Computed values

r2SCAN+rVV10 run on ScSe₃ (space group Cmcm, No. 63) finished: imaginary part of the dielectric constant due to interband transitions at 0.5 eV = 18, imaginary part of the dielectric constant due to interband transitions at 0.75 eV = 28, imaginary part of the dielectric constant due to interband transitions at 1 eV = 17, imaginary part of the dielectric constant due to interband transitions at 1.25 eV = 7.0, imaginary part of the dielectric constant due to interband transitions at 1.5 eV = 4.1, imaginary part of the dielectric constant due to interband transitions at 2 eV = 2.4
r2SCAN run on TiBiSb (space group Fmmm, No. 69) finished: imaginary part of the dielectric constant due to interband transitions at 3 eV = 28, imaginary part of the dielectric constant due to interband transitions at 5 eV = 10